crystal; case; theory; remark; result
a-In–Ga–Zn–O with cation ratio In:Ga:Zn = 1:3:2; "O atom (bonded to 1 Ga and 2 Zn; 2.82 Å from the defect) at an O vacancy (charge 0; the missing O was bonded to 3 Ga; nearest metals Ga at 1.4 Å, Ga at 1.7 Å, Ga at 2.1 Å, Ga at 3.5 Å and Ga at 3.5 Å)"; r2SCAN meta-GGA; "such values missed their lab check; a learned potential made the glass"; "quadrupole coupling C_Q of ¹⁷O 5.58 MHz; field-gradient asymmetry η 0.36"
amorphous InGaZnO4; "O atom (bonded to 1 In, 1 Ga and 1 Zn; to 1 In, 2 Ga and 1 Zn without the defect; 2.74 Å from the defect) at an O vacancy (charge +2; the missing O was bonded to 2 Ga and 1 Zn; nearest metals Zn at 1.9 Å, Ga at 2.1 Å, Ga at 2.7 Å, In at 3.6 Å and Ga at 3.8 Å)"; LAK on r2SCAN geometries; "such values missed their lab check; a learned potential made the glass; includes a lasting rearrangement of the glass"; quadrupole coupling C_Q of ¹⁷O -3.16 MHz
a-In–Ga–Zn–O with cation ratio In:Ga:Zn = 3:1:1; "O atom (bonded to 2 In and 2 Zn; 2.77 Å from the defect) at interstitial H (charge -1; as H on metal; nearest metals Zn at 1.7 Å, In at 1.9 Å, In at 3.0 Å, In at 3.3 Å and Ga at 3.4 Å)"; r2SCAN meta-GGA; "such values missed their lab check; a learned potential made the glass; usually not the lowest form at this charge; the sign means little, as η is near 1"; "quadrupole coupling C_Q of ¹⁷O 1.62 MHz; field-gradient asymmetry η 0.99"
a-In–Ga–Zn–O with cation ratio In:Ga:Zn = 1:1:2; "O atom (bonded to 1 In and 3 Zn; 3.46 Å from the defect) at an O vacancy holding two H (charge +2; as one H on metal and a hydroxyl; the missing O was bonded to 2 In and 2 Zn; nearest metals Zn at 1.8 Å, In at 2.1 Å, In at 2.4 Å, Zn at 3.0 Å and Ga at 3.4 Å)"; LAK on r2SCAN geometries; "such values missed their lab check; a learned potential made the glass"; quadrupole coupling C_Q of ¹⁷O 2.18 MHz
a-In–Ga–Zn–O with cation ratio In:Ga:Zn = 10:1:1; "O atom (bonded to 2 In and 1 Ga; 2.56 Å from the defect) at an O vacancy holding one H (charge +1; as H on metal; the missing O was bonded to 3 In; nearest metals In at 2.0 Å, In at 2.3 Å, In at 2.4 Å, In at 3.1 Å and In at 3.6 Å)"; HSE06 on r2SCAN geometries; "such values missed their lab check; a learned potential made the glass"; quadrupole coupling C_Q of ¹⁷O 3.92 MHz
amorphous InZnO_x (In/Zn = 1/1); "O atom (bonded to 2 In and 2 Zn; 2.98 Å from the defect) at an O vacancy (charge 0; the missing O was bonded to 2 In and 1 Zn; nearest metals In at 1.7 Å, Zn at 1.7 Å, In at 1.8 Å, Zn at 3.4 Å and Zn at 3.5 Å)"; HSE06 on r2SCAN geometries; "such values missed their lab check; a learned potential made the glass"; quadrupole coupling C_Q of ¹⁷O 1.53 MHz
amorphous In-Ga oxide (In:Ga = 3:1); O atom (bonded to 1 In and 2 Ga at 1.82 to 2.15 Å) (the higher in coupling of 2 such), defect-free, quenched sample 4; HSE06 on r2SCAN geometries; "such values missed their lab check; a learned potential made the glass"; quadrupole coupling C_Q of ¹⁷O 5.98 MHz
a-In–Ga–Zn–O with cation ratio In:Ga:Zn = 2:1:1; O atom (bonded to 2 In and 1 Ga at 1.86 to 2.40 Å), defect-free, quenched sample 4; LAK on r2SCAN geometries; "such values missed their lab check; a learned potential made the glass"; quadrupole coupling C_Q of ¹⁷O 5.08 MHz